{"formula": "Ta2NbC3", "sg": "I4/mmm, tetragonal", "xc": "WC", "density of states within about 0.2 eV of the Fermi energy [states/eV per atom]": 0.281}
{"formula": "La2ScAlO6", "sg": "P4/mmm, tetragonal", "case": "pressurized to 4.5 GPa", "xc": "DFT (PBEsol)", "change in cell volume [%]": -2.263}
{"formula": "SnGeS2", "sg": "Pmn21", "xc": "rev-vdW-DF2", "cell volume per atom [Å³ per atom]": 22.7}
{"formula": "thiospinel copper cobalt sulfide", "xc": "DFT (PBEsol)", "remark": "without LO-TO splitting", "top zone-centre optical mode [cm^-1]": 414}
{"formula": "L10 NiFe", "sg": "P4/mmm, tetragonal", "case": "uniaxially strained by +1.5% along [001]", "xc": "EAM (force field)", "strain energy [meV per atom]": 0.833, "σ_uniaxial (tensile > 0) [GPa]": 1.800}
{"formula": "BiSbSTe2", "sg": "R3m, rhombohedral", "xc": "PBE+D3(BJ)", "enthalpy of formation [eV/atom]": -0.27}
{"formula": "Zn7S5Se2", "sg": "I-4m2", "case": "+1.12% shear strain between [001] and [100]", "xc": "PBEsol+D3", "m_e* [mₑ]": 0.15}
{"formula": "BaCuGaP2", "sg": "I-4m2, tetragonal", "case": "uniaxially strained by +0.5% along [100]", "xc": "DFT (PBEsol)", "lattice parameter c [Å]": 12.98, "volumetric mass density [g/cm³]": 5.591, "mean nearest-neighbour distance [Å]": 2.598, "shortest Ga–neighbor distance in the first coordination shell [Å]": 2.424, "maximum first-shell bond length around gallium [Å]": 2.431}